Zr₂FeAl₃ [P6₃/mmc, No. 194], nickel dopant on an aluminum site, on 1 of 18 sublattice sites
functional: HSE06
remark: not the ground state
density of states within about 0.4 eV of the Fermi energy: 0.462 states/eV per atom
spin polarisation near the Fermi level: 17.40 %
total spin moment per cell: 9.018 μ_B
maximum local spin moment: 2.793 μ_B

Si8C7Ge [Pmm2], N substituting for C (site 2 of 5), 1 in 14
functional: r²SCAN-L
density of states within about 0.4 eV of the Fermi energy: 0.103 states/eV per atom

HfGe4SiN8 [R3m], neutral Ge vacancy (6-fold site), 28-atom cell
functional: PBEsol
remark: doubtful: the moment doesn't fit the electron count, so bands are partly filled on this k-mesh
total spin moment per cell: 1.486 μ_B
maximum local spin moment: 0.448 μ_B

MgLaAgIn [F-43m, No. 216], tin dopant on an indium site, on 1 of 8 sublattice sites
functional: r²SCAN+SOC
density of states within about 0.4 eV of the Fermi energy: 0.386 states/eV per atom

K2Mo2O7 [P-1]
functional: LDA
calculated largest energy gap near the Fermi level: 3.567 eV
calculated electronic gap between occupied and empty levels: 3.567 eV

Sc4NbCo5 [P4/mmm]
functional: r2SCAN
density of states within about 0.2 eV of the Fermi energy: 0.446 states/eV per atom
spin polarisation near the Fermi level: 51.46 %
maximum local spin moment: 1.332 μ_B

ZrVO₄ [P2/c, No. 13], neutral vacant oxygen site (3-fold site), 24-atom supercell, referenced to the pure elements
functional: r²SCAN+D3(BJ)-ATM
remark: doubtful: it includes the strain energy of another functional's geometry
energy of formation: 4.72 eV

Hf₂Ir [I4/mmm, No. 139], (001) slab, thickness t = 5.2 Å
functional: PBEsol
surface formation energy: 2.20 J m-2

Nb₄SnC₂P [P-6m2, No. 187], (11-20) slab, thickness t = 8.1 Å
functional: mBEEF
remark: doubtful: it includes the strain energy of another functional's geometry
surface formation energy: 2.20 J m-2

Ti₃ZrO [Pm-3m, No. 221]
functional: PBEsol
density of states within about 0.4 eV of the Fermi energy: 0.921 states/eV per atom

Fe₄Co₃ [I4/mmm, No. 139]
functional: LDA
magnetization M: 2.28 Bohr magnetons per atom

Be₂HgZnS₄ [Cm, No. 8], neutral antisite beryllium on the zinc sublattice, 32 atoms/cell
functional: HSE06
calculated largest energy gap near the Fermi level: 2.845 eV
calculated electronic gap between occupied and empty levels: 2.845 eV

Ag4InSnSb2 [Pmm2]
functional: OFR2
calculated VBM–CBM gap: 0.00 eV

Sc2Hf3N4 [P-3m1], (10-10) surface, 8.3 Å film
functional: r2SCAN
density of states within about 0.2 eV of the Fermi energy: 0.443 states/eV per atom

CoNi4 [I4/m], (110) surface, 3.9 Å film
functional: r²SCAN+SOC
density of states within about 0.2 eV of the Fermi energy: 0.930 states/eV per atom
maximum local spin moment: 2.042 μ_B
largest orbital moment magnitude on any atom: 0.067 μ_B

SnSb₂Te₄ [R-3m, No. 166], arsenic dopant on a tin site, on 1 of 4 sublattice sites
functional: r2SCAN
remark: doubtful: it includes the strain energy of another functional's geometry
energy of substitution: 1.48 eV